[HSE06 ΔSCF on r2SCAN+rVV10 geometries] α-cristobalite SiO2(101) with OSiMe3 and OH coverages of 2.4 and 2.4 nm⁻², C atom (bonded to 2 H, C and Al; C-C 1.53 Å, C-Al 1.97 Å; one of 2 alike) of intact adsorbed AlEt3, surface concentration Γ = 0.61 nm⁻² (remark: its lab check passed, but had no case like this; one of several forms of this termination): core-level C 1s binding energy (from the vacuum level of the adsorbate-free surface, calibrated to one measured line) = 287.54 eV
[HSE06 ΔSCF on r2SCAN+rVV10 geometries] amorphous Al2O3 surface with OH at an areal density of 7.2 nm⁻², C atom (bonded to 3 H and N) of intact adsorbed HNEtMe, surface concentration Γ = 0.90 nm⁻² (remark: one small patch, and a learned potential made the glass; the surface is metastable, as it has a lower form): core-level C 1s binding energy (from the vacuum level of the adsorbate-free surface, calibrated to one measured line) = 291.41 eV